| formula | space group | system | theory | result |
|---|---|---|---|---|
| Ta6Co7 | R-3m | - | r2SCAN | density 13.95 g/cm³; energy above competing phases 55 meV/atom; cohesive energy 6.35 eV/atom; states at Fermi level 0.78 per eV per atom |
| Ge3S5 | C2/c | - | r2SCAN+rVV10 | density 2.82 g/cm³; energy above competing phases 87 meV/atom; cohesive energy 3.73 eV/atom |
| Cu2MgO4 | Fd-3m | - | r2SCAN | density 5.01 g/cm³; cohesive energy 4.25 eV/atom |
| Ra2BaIrO6 | C2/m | - | r2SCAN | density 8.39 g/cm³; energy above competing phases -32 meV/atom; cohesive energy 5.07 eV/atom |
| HfWO5 | P21/c | no spin | r2SCAN+rVV10 | density 8.74 g/cm³; cohesive energy 7.15 eV/atom |
| Cu3SF | I-4 | - | r2SCAN+rVV10 | density 5.87 g/cm³; energy above competing phases 87 meV/atom; cohesive energy 3.87 eV/atom; states at Fermi level 0.02 per eV per atom |
| PdPt2Au | P2/m | - | r2SCAN | density 18.36 g/cm³; energy above competing phases 42 meV/atom; cohesive energy 4.73 eV/atom; states at Fermi level 1.19 per eV per atom |
| ZrSi3 | Cmcm | spin polarisation off | r2SCAN | density 4.29 g/cm³; cohesive energy 5.22 eV/atom; states at Fermi level 0.412 per eV per atom |